First-principles data

* HfTi₂ (P6̄m2, hexagonal), (112̄0) facet, 9.3 Å film: PET-OMAD-S (machine-learned potential) surface formation energy 1.78 J/m2
* MoRuN₂ (Pnnm, orthorhombic), (1 0 0) facet, 9.9 Å film: PET-MAD-S 1.6 (machine-learned potential) surface formation energy 1.05 J/m2
* delafossite copper indium oxide (R3̄m, rhombohedral), (101̄0) facet, 4.8 Å film: GGA-PBE surface formation energy 1.30 J/m2
* δ-tungsten mononitride (P6̄m2, hexagonal), (112̄0) facet, 5.7 Å film: GGA-PBEsol surface formation energy 2.02 J/m2
* rutile GeO2 (P42/mnm), (110) surface, 12.5 Å film: r2SCAN meta-GGA (remark: doubtful: it includes the strain energy of another functional's geometry) surface formation energy 1.20 J/m2
* Pb5Se4Te (C2/m), (100) surface, 12.6 Å film: GGA-PBEsol surface formation energy 0.44 J/m2
* rock-salt titanium nitride, (0 0 1) facet, 6.3 Å film: AM05 (remark: doubtful: it includes the strain energy of another functional's geometry) surface formation energy 1.46 J/m2
* Ga₂AlAs₃ (P3m1, trigonal), (112̄0) facet, 8.1 Å film: GGA-PBE surface formation energy 0.60 J/m2